InGa3As4 (Cm, No. 8), (010) face, 4.1 Å film | revTPSS | valence band maximum below the vacuum level 5.5 eV
MoW2Al (Imm2, No. 44) | EAM (force field) | Voigt–Reuss–Hill shear modulus 91.61 GPa | Hill-averaged Young's modulus 243.3 GPa | highest Gamma-point phonon wavenumber of the calculated cell 323.6 cm^-1 | mixing enthalpy with respect to Immm Mo3Al and Immm W3Al 4.944 meV per atom | ν_H 0.328 | longitudinal wave velocity of the polycrystalline aggregate 5.355 km/s
CuGa2SiN4 (P-6m2, No. 187) | DFT (PBEsol) | density of states within about 0.4 eV of the Fermi energy 0.166 states/eV per atom
HfTiN2 (P2/m, No. 10), point defect W_Ti (site 2 of 2), 1 in 6 | WC (remark: doubtful: it includes the strain energy of another functional's geometry) | substitution energy E_sub 3.5 eV
AlInB2N4 (Cm, No. 8) | DFT-LDA (remark: doubtful: the cell and its end members may not have kept one structure) | mixing enthalpy with respect to Cm AlBN2 and Cm InBN2 29.77 meV per atom
TiS (P63/mmc), (10-10) surface, 5.6 Å film | DFT (PBE) (remark: doubtful) | density of states within about 0.2 eV of the Fermi energy 0.607 states/eV per atom
MnFeNi2 (P4/mmm, No. 123) | r2SCAN meta-GGA | density of states within about 0.4 eV of the Fermi energy 0.645 states/eV per atom | spin polarization near E_F -58.65 % | largest local magnetic moment (spin contribution) 3.718 Bohr magnetons
ZrPtSiGe (Pmm2) | DFT-LDA | average volume per atom 16 Å3/atom
Al4BSb2As3 (Imm2, No. 44) | PBE0@PBE | computed band gap E_g 1.5 eV
NiAl2 (C2/m, No. 12), (100) face, 12.6 Å film | PET-OMat-S (machine-learned potential) | surface energy per unit area 1.4 J m-2
Ti2TaNbSi8 (Pm) | DFT (PBEsol) | ΔE_f -0.6 eV per atom
MgZnO2 (P3m1, No. 156), neutral point defect Li_i, under +1.5% of biaxial strain in the (0001) plane, 36-atom cell, from the pure elements | DFT (PBEsol) (remark: doubtful: it includes the strain energy of another functional's geometry) | formation enthalpy 0.7 eV
rhombohedral Al4C3, neutral point defect V_C (5-fold site), under +1.5% of biaxial strain in the (0001) plane, 49-atom cell | WC | computed widest DOS gap near the Fermi level E_F 1.254 eV | computed HOMO-LUMO gap 0.000 eV; vs observed: undoped Al4C3 (R-3m): band gap = 3.0 eV (approximate value)
InGaNAs (Pmm2), under -2% of biaxial strain in the (100) plane (on the ordered crystal's own axes) | DFT (PBEsol) | density of states within about 0.4 eV of the Fermi energy 0.174 states/eV per atom
CsKCl2 (P2_1/m, No. 11), neutral point defect Cs_K, 32-atom cell | DFT (PBEsol) | computed widest DOS gap near the Fermi level E_F 4.550 eV | computed HOMO-LUMO gap 4.550 eV
Bi2Sb2SeS3Te2, 2D slab | WC (remark: doubtful: it includes the strain energy of another functional's geometry) | ΔE_mix vs. isostructural 2D BiSbSe2Te and 2D BiSbS2Te -0.207 meV per atom